DFT results

amorphous InGaZnO$_{4}$ bearing 6.9 OH groups per square nanometer, surface Zn atom (bonded to 5 O; 1.3 Å below the adsorbate-free surface's top heavy atom) beside the adsorbed product of the step O-H* + O-GaMe2* → (O)2GaMe* + CH4 (earlier: GaMe3 binds at O-H and loses Me as CH4), coverage 0.86 per nm² | HSE06 ΔSCF on r²SCAN+rVV10 geometries (remark: its lab check passed, but had no case like this; one small patch, and a learned potential made the glass; the surface is metastable, as it has a lower form; its calibration, in a metal, may not carry over; the product may have lower forms) | Zn 2p3/2 XPS binding energy referred to the vacuum level of the surface before adsorption and calibrated to a single measured peak 1026.18 eV
amorphous SiO$_{2}$ surface bearing 4.1 OH groups per nm², reaction CH3O3S* + H* → MeSO3H at a full inhibitor layer of methanesulfonic acid (bound by MeSO3H + OH* → CH3SO3* + H2O; 3.4 per nm²), 1.45 nm² cell | HSE06-D3(BJ)//r²SCAN+rVV10 (remark: r2SCAN+rVV10 missed its lab check on layers' densities and losses; one patch of a glass that a learned potential made; the products lie above the transition state; the slab has a lower form) | kinetic barrier 1.11 eV